Simulation summary

crystal & space group & system & functional & remark & result \\
\hline
hydroxyl-covered monoclinic HfO$_2$($\bar{1}$11) with OH densities of 2.3 nm⁻² (terminal) and 2.3 nm⁻² (bridging) & - & C atom (bonded to 3 H and C; one of 3 alike) of intact adsorbed NEt3, surface coverage 0.76 nm⁻² & PBEsol ΔSCF on r2SCAN+rVV10 geometries & not checked against measurements & core-level C 1s binding-energy shift (relative to C bonded to 3 H and C in gaseous NEt3) -0.13 eV \\
Si$_3$N$_4$(0001) (β phase, NH$_2$: 6.0 nm⁻², NH: 6.0 nm⁻²) & - & C atom (in C9H21O3Ti; bonded to H, O and 2 C; one of 3 alike) of the adsorbed product of the step N-H* + Ti(OiPr)4 → N-Ti(OiPr)3* + iPrOH, surface coverage 0.67 nm⁻² & HSE06 ΔSCF on r2SCAN+rVV10 geometries & not checked against measurements; the product may have lower forms & core-level C 1s binding-energy shift (relative to C bonded to H, O and 2 C in gaseous Ti(OiPr)4) -1.11 eV \\
pristine ruthenium (0001) substrate & - & C atom (in C8H20N2Si; bonded to 2 H, N and C; one of 4 alike) of reacted SiH2(NEt2)2 (split into C8H20N2Si (on Ru) and 2 × H (on Ru)), surface coverage 0.63 nm⁻² & PBEsol ΔSCF on r2SCAN+rVV10 geometries & not checked against measurements; other products may be lower & core-level C 1s binding-energy shift (relative to C bonded to 2 H, N and C in gaseous SiH2(NEt2)2, after adding the adsorbate-free surface's work function) -0.84 eV \\
dried amorphous SiO2, with strained, exposed Si and 1.4 free OH per nm² & - & C atom (in C9H24N3Zr; bonded to 3 H and N; C-N 1.45 Å) of reacted Zr(NEtMe)4 (split into C9H24N3Zr (on O and Si) and C3H8N (on Si)), coverage 0.69 per nm² & r2SCAN ΔSCF on r2SCAN+rVV10 geometries & not checked against measurements; one small patch, and a learned potential made the glass; the surface is metastable, as it has a lower form; other products may be lower & core-level C 1s binding-energy shift (relative to C bonded to 3 H and N in gaseous Zr(NEtMe)4) -0.65 eV; initial-state part of the C 1s shift (relative to C bonded to 3 H and N in gaseous Zr(NEtMe)4) 0.04 eV; final-state (screening) part of the C 1s shift (relative to C bonded to 3 H and N in gaseous Zr(NEtMe)4) -0.69 eV \\
bare Ir(111) & - & C atom (bonded to O and 2 C, and to Ir of the surface; C-O 1.40 Å, C-C 1.49 to 1.51 Å, C-surface Ir 2.18 Å) of intact adsorbed acetylacetone (enol), coverage 0.98 per nm² & RPBE ΔSCF on r2SCAN+rVV10 geometries & not checked against measurements & core-level C 1s binding-energy shift (relative to C bonded to O and 2 C in gaseous Hacac, 1.25, 1.43 and 1.50 Å from its heavy neighbours, after adding the adsorbate-free surface's work function) -2.12 eV \\
SiO2 on the polar faces of 4H-SiC (model 4) & - & C atom (bonded to 3 Si at 1.76 to 1.77 Å; 3.2 Å from the defect's centre; 1.5 Å into the 4H-SiC from the interface at the Si face (0001) of 4H-SiC) at a regular C-C bond with added H (charge -1; 0.5 Å into the 4H-SiC from the interface at the Si face (0001) of 4H-SiC) in a stack & HSE06 ΔSCF & atoms' shifts narrowly missed their lab check; one small model of the interface; the named bond stays whole, and another breaks & core-level C 1s binding-energy shift (relative to the same atom without the defect) -3.17 eV \\
C-type (bixbyite) In$_2$O$_3$(111) without adsorbates & - & C atom (in C3H9Si; bonded to 3 H and Si; one of 3 alike) of reacted SiMe3Cl (split into C3H9Si (on O) and Cl (on In)), surface coverage 0.56 nm⁻² & r2SCAN ΔSCF on r2SCAN+rVV10 geometries & not checked against measurements; other products may be lower & core-level C 1s binding-energy shift (relative to C bonded to 3 H and Si in gaseous SiMe3Cl) -1.40 eV; initial-state part of the C 1s shift (relative to C bonded to 3 H and Si in gaseous SiMe3Cl) -0.33 eV; final-state (screening) part of the C 1s shift (relative to C bonded to 3 H and Si in gaseous SiMe3Cl) -1.07 eV \\
AlN (10$\bar{1}$0) face with all top aluminum sites singly occupied by NH$_2$ and all top nitrogen sites singly occupied by hydrogen & - & C atom (in CH5AlN; bonded to 3 H and Al) of the adsorbed product of the step N-AlMe2* + NH3 → N-AlMe(NH2)* + CH4 (earlier: AlMe3 monomer binds at N-H and loses Me as CH4), surface coverage 1.08 nm⁻² & HSE06 ΔSCF on r2SCAN+rVV10 geometries & not checked against measurements; the product may have lower forms & core-level C 1s binding-energy shift (relative to C bonded to 3 H and Al in gaseous AlMe3) -1.59 eV \\
InGaZnO$_4$ (amorphous, 6.9 surface OH per nm²) & - & C atom (in C5HF6O2; bonded to H and 2 C) of reacted hexafluoroacetylacetone (enol) (split into C5HF6O2 (on Ga) and H (on O)), surface coverage 0.86 nm⁻² & PBEsol ΔSCF on r2SCAN+rVV10 geometries & not checked against measurements; one small patch, and a learned potential made the glass; the surface is metastable, as it has a lower form; other products may be lower; less sure, as electrons probably drifted into a level that the hole pulls down & core-level C 1s binding-energy shift (relative to C bonded to H and 2 C in gaseous Hhfac) -1.77 eV \\
bare CoSi2(111), ending in a Si-Co-Si trilayer & - & C atom (in C4H10AlO; bonded to 3 H and Al) of reacted AlMe2(OiPr) (split into C4H10AlO (on Co and Si) and CH3 (on Si)), coverage 0.91 per nm² & r2SCAN ΔSCF on r2SCAN+rVV10 geometries & not checked against measurements; other products may be lower & core-level C 1s binding-energy shift (relative to C bonded to 3 H and Al in gaseous AlMe2(OiPr), after adding the adsorbate-free surface's work function) -0.58 eV; initial-state part of the C 1s shift (relative to C bonded to 3 H and Al in gaseous AlMe2(OiPr), after adding the adsorbate-free surface's work function) 1.30 eV; final-state (screening) part of the C 1s shift (relative to C bonded to 3 H and Al in gaseous AlMe2(OiPr), after adding the adsorbate-free surface's work function) -1.88 eV \\
Si(100)-(2×1), with one NH2 and one H on each dimer, and every NH2 on the same side of the row & - & C atom (in C2H4O2; bonded to 3 H and C) of reacted acetic acid (inserted into a surface Si-Si bond), coverage 0.85 per nm² & r2SCAN ΔSCF on r2SCAN+rVV10 geometries & not checked against measurements; other products may be lower & core-level C 1s binding-energy shift (relative to C bonded to 3 H and C in gaseous AcOH) -2.27 eV; initial-state part of the C 1s shift (relative to C bonded to 3 H and C in gaseous AcOH) -0.39 eV; final-state (screening) part of the C 1s shift (relative to C bonded to 3 H and C in gaseous AcOH) -1.88 eV \\
hydroxylated α-Al2O3(0001), with 15.3 bridging OH per nm² & - & C atom (bonded to 2 H, C and Zn; one of 2 alike) of intact adsorbed ZnEt2, coverage 0.73 per nm² & r2SCAN ΔSCF on r2SCAN+rVV10 geometries & not checked against measurements & core-level C 1s binding-energy shift (relative to C bonded to 2 H, C and Zn in gaseous ZnEt2) -1.58 eV; initial-state part of the C 1s shift (relative to C bonded to 2 H, C and Zn in gaseous ZnEt2) -0.68 eV; final-state (screening) part of the C 1s shift (relative to C bonded to 2 H, C and Zn in gaseous ZnEt2) -0.90 eV \\
C & Fd$\bar{3}$m, #227 & Si$_{\mathrm{C}}$–N$_{\mathrm{C}}$ pair, charge -1, atom: C with 3 C at 1.52 to 1.53 Å and 1 Si at 1.81 Å, 1.8 Å from the defect & PBEsol ΔSCF on r2SCAN geometries & such values missed their lab check & core-level C 1s binding-energy shift (relative to the perfect crystal) -2.18 eV \\
bare Cu(111) & - & C atom (bonded to 3 H and C) of intact adsorbed EtOH, coverage 1.14 per nm² & r2SCAN ΔSCF on r2SCAN+rVV10 geometries & not checked against measurements; the hole is probably overscreened in this small cell & core-level C 1s binding-energy shift (relative to C bonded to 3 H and C in gaseous EtOH, after adding the adsorbate-free surface's work function) -0.77 eV; final-state (screening) part of the C 1s shift (relative to C bonded to 3 H and C in gaseous EtOH, after adding the adsorbate-free surface's work function) -2.10 eV \\
H-terminated Si$_{0.5}$Ge$_{0.5}$(100)-(2×1) (one H per dimer atom) & - & C atom (in C2H2F3O2; bonded to H, 2 O and C) of reacted CF3COOH (turned into C2H2F3O2 (with H from the slab, on Si)), surface coverage 0.82 nm⁻² & HSE06 ΔSCF on r2SCAN+rVV10 geometries & not checked against measurements; one random arrangement of the alloy; other products may be lower & core-level C 1s binding-energy shift (relative to C bonded to 2 O and C in gaseous CF3COOH) -3.33 eV \\
pristine cobalt (0001) substrate & - & C atom (bonded to O and Mo, and to 3 Co of the surface; one of 2 alike) of intact adsorbed Mo(CO)6, surface coverage 1.19 nm⁻² & PBEsol ΔSCF on r2SCAN+rVV10 geometries & not checked against measurements; at best metastable, as a reacted form is lower & core-level C 1s binding-energy shift (relative to C bonded to O and Mo in gaseous hexacarbonylmolybdenum, after adding the adsorbate-free surface's work function) -2.91 eV \\
clean (110) surface of InP & - & C atom (bonded to H and 2 C) of intact adsorbed acetylacetone (enol), surface coverage 0.68 nm⁻² & HSE06 ΔSCF on r2SCAN+rVV10 geometries & not checked against measurements; less sure, as electrons probably drifted into a level that the hole pulls down & core-level C 1s binding-energy shift (relative to C bonded to H and 2 C in gaseous Hacac) -0.17 eV \\
clean (110) surface of NiAl & - & C atom (bonded to 2 H, C and Al, and to Al of the surface) of intact adsorbed AlEt3, surface coverage 1.08 nm⁻² & PBEsol ΔSCF on r2SCAN+rVV10 geometries & not checked against measurements & core-level C 1s binding-energy shift (relative to C bonded to 2 H, C and Al in gaseous AlEt3, after adding the adsorbate-free surface's work function) -1.00 eV \\
bare Mo(110) & - & C atom (in C2H6N; bonded to 3 H and N; one of 2 alike) of reacted Mo(NtBu)2(NMe2)2 (split into C10H24MoN3 (on Mo) and C2H6N (on Mo)), coverage 0.65 per nm² & RPBE ΔSCF on r2SCAN+rVV10 geometries & not checked against measurements; other products may be lower & core-level C 1s binding-energy shift (relative to C bonded to 3 H and N in gaseous Mo(NtBu)2(NMe2)2, after adding the adsorbate-free surface's work function) -0.78 eV \\
4H-SiC & P63mc & F on C's site next to a vacancy of Si, 4H polytype, charge -1, on the Si site with 4 C at 1.88 to 1.89 Å and the C site with 4 Si at 1.88 to 1.90 Å, atom: C with 3 Si at 1.77 to 1.79 Å, 2.0 Å from the defect & PBEsol ΔSCF on r2SCAN geometries & such values missed their lab check & core-level C 1s binding-energy shift (relative to the same site in the perfect crystal) -2.21 eV; core-level C 1s binding-energy shift (relative to the mean over C's sites in the perfect crystal) -2.24 eV \\
ZrHfO$_4$ & Pc, #7 & H$_{\mathrm{i}}$–C$_{\mathrm{O}}$ pair, polar orthorhombic phase, Hf and Zr in alternate (001) planes, charge -3, on the O site with 2 Hf at 2.13 to 2.25 Å and 2 Zr at 2.13 to 2.26 Å, atom: C with 2 Zr at 2.09 to 2.12 Å, 2 Hf at 2.10 to 2.15 Å and 3 O at 2.67 to 2.71 Å, part of the defect & r2SCAN ΔSCF & such values missed their lab check & core-level C 1s binding-energy shift (relative to C on O's site at charge -2) -0.01 eV; initial-state part of the C 1s shift (relative to C on O's site at charge -2) -0.01 eV; final-state (screening) part of the C 1s shift (relative to C on O's site at charge -2) 0.00 eV \\